First-principles data

| compound | space group | method | ΔH$_{f}$ [eV per atom] |
|---|---|---|---|
| La1 O5 Pu1 | C2/c, #15 | r2SCAN | -2.92 |